Computed values

With r²SCAN, we obtain for LaTa3O9 (C2/m) an electron effective mass mn* (density of states) of 1.3 m₀, a CB effective density of states at 300 K of 3.9e+19 cm⁻³, an energy separation between the two lowest conduction bands of 0.00 eV, a hole effective mass of 2.7 m₀, an effective hole mass for density of states calculations of 4.8 m₀ and a valence-band effective DOS at 300 K of 2.7e+20 cm⁻³.
Calculations on C20H14F2N2 (P21/c) with r2SCAN+rVV10 yield an electron effective mass mn* (density of states) of 4.5 m₀, a CB effective density of states at 300 K of 2.4e+20 cm⁻³, an energy separation between the two lowest conduction bands of 0.00 eV, a hole effective mass of 0.72 m₀, an effective hole mass for density of states calculations of 2.6 m₀ and a valence-band effective DOS at 300 K of 1.1e+20 cm⁻³.
Calculations on FrCuO (Cmcm) with r2SCAN+rVV10 yield an electron effective mass mn* (density of states) of 1.4 m₀, a CB effective density of states at 300 K of 4.3e+19 cm⁻³, an energy separation between the two lowest conduction bands of 0.19 eV, a hole effective mass of 0.81 m₀, an effective hole mass for density of states calculations of 2.1 m₀ and a valence-band effective DOS at 300 K of 7.7e+19 cm⁻³.
Calculations on RbSrCuF6 (Imma) with r²SCAN yield an electron effective mass mn* (density of states) of 12 m₀, a CB effective density of states at 300 K of 1.1e+21 cm⁻³, a separation between the lowest conduction band and the next one of the same spin of 0.71 eV, a hole effective mass of 14 m₀, an effective hole mass for density of states calculations of 16 m₀ and a valence-band effective DOS at 300 K of 1.6e+21 cm⁻³.
Calculations on AgPdAuF6 (P42nm) with r²SCAN yield an electron effective mass mn* (density of states) of 2.0 m₀, a CB effective density of states at 300 K of 6.9e+19 cm⁻³, an energy separation between the two lowest conduction bands of 0.00 eV, a hole effective mass of 7.5 m₀, an effective hole mass for density of states calculations of 16 m₀ and a valence-band effective DOS at 300 K of 1.6e+21 cm⁻³.
With r2SCAN+rVV10, we obtain for BiInSe2 (R3m) an electron effective mass mn* (density of states) of 0.62 m₀, a CB effective density of states at 300 K of 1.2e+19 cm⁻³, an energy separation between the two lowest conduction bands of 1.04 eV, a hole effective mass of 0.26 m₀, an effective hole mass for density of states calculations of 0.55 m₀ and a valence-band effective DOS at 300 K of 1e+19 cm⁻³.
Calculations on FrRb2Au3P2 (R-3m) with r2SCAN+rVV10 yield an electron effective mass mn* (density of states) of 0.86 m₀, a CB effective density of states at 300 K of 2e+19 cm⁻³, an energy separation between the two lowest conduction bands of 0.25 eV, a hole effective mass of 0.76 m₀, an effective hole mass for density of states calculations of 2.0 m₀ and a valence-band effective DOS at 300 K of 7.2e+19 cm⁻³.
With r²SCAN, we obtain for AgRhSe2 (R-3m) an electron effective mass mn* (density of states) of 0.85 m₀, a CB effective density of states at 300 K of 2e+19 cm⁻³, an energy separation between the two lowest conduction bands of 2.15 eV, a hole effective mass of 1.5 m₀, an effective hole mass for density of states calculations of 4.7 m₀ and a valence-band effective DOS at 300 K of 2.6e+20 cm⁻³.